Q: What does r2SCAN+rVV10 give for an N atom (in C6H15HfN2; bonded to 2 C and Hf, and to Hf of the surface; N-C 1.47 to 1.49 Å, N-Hf 2.16 Å, N-surface Hf 2.49 Å) of the adsorbed product of the step O-Hf(NEtMe)3* → O-Hf(NEtMe)(NMeCHMe)* + HNEtMe (earlier: Hf(NEtMe)4 binds at O-H and loses NEtMe as HNEtMe) on hydroxylated m-HfO2(-111) slab with 2.3 singly coordinated and 2.3 bridge-bonded OH groups per nm² of surface (θ = 0.76 nm⁻²) (remark: the product may have lower forms)?
A: The height above the adsorbate-free surface's top heavy atom is 0.9 Å.